Computed values

Task: estimate the PBEsol on HSE06 geometries result for the vacancy–vacancy complex (V_N–V_Al) in wurtzite AlN in P6₃mc, no. 186 (charge -1, spin 1/2, about Cs symmetry, nucleus: Al with 4 N at 1.87 to 1.93 Å, 5.05 Å from the atom with the most spin, mean of 2 alike) (remark: the isotropic part lacks core polarization).
Answer: isotropic ²⁷Al HFCC 7.31 MHz and ²⁷Al dipolar hyperfine coupling b (A∥ = a_iso + 2b) 0.80 MHz

Q: What does DD-PBE0 on HSE06 geometries give for the H–Cl complex (Hᵢ–Cl_O) in α-Al₂O₃ (charge +1, spin 1/2, about C1 symmetry, nucleus: Al with 5 O at 1.78 to 2.04 Å, 1 H at 1.83 Å and 1 Cl at 2.26 Å, 1.83 Å from the atom with the most spin) (remark: this charge is never the stable one; the isotropic part lacks core polarization)?
A: The isotropic ²⁷Al HFCC is -26.9 MHz and the ²⁷Al dipolar hyperfine coupling b (A∥ = a_iso + 2b) is 5.65 MHz.

Q: What does HSE06 hybrid DFT give for the As–Al complex (As_Si–Al_Si) in alpha-quartz SiO₂ in P3₂21, no. 154 (charge +1, spin 1/2, about C1 symmetry, nucleus: Al with 4 O at 1.68 to 1.81 Å, part of the defect, 1.81 Å from the atom with the most spin) (remark: HSE06, which gave the structure, may spread the hole too far; the isotropic part lacks core polarization)?
A: The isotropic ²⁷Al HFCC is -26.3 MHz and the ²⁷Al dipolar hyperfine coupling b (A∥ = a_iso + 2b) is 0.82 MHz.

Task: estimate the r2SCAN on HSE06 geometries result for Al on Ga's site next to interstitial O in InGaZnO4 in P2/m (Ga and Zn ordered in rows, charge +1, spin 1/2, about Cs symmetry, nucleus: Al with 5 O at 1.81 to 1.95 Å, part of the defect, 1.95 Å from the atom with the most spin) (remark: the isotropic part lacks core polarization).
Answer: isotropic ²⁷Al HFCC -6.97 MHz and ²⁷Al dipolar hyperfine coupling b (A∥ = a_iso + 2b) 0.85 MHz